First-principles data

Q: What does PBE+D3(BJ) give for the neutral point defect V(Se) (site 2 of 3) in Ga4TeSe3 (P3m1) (32-atom cell)?
A: The calculated HOMO-LUMO gap is 0.079 eV.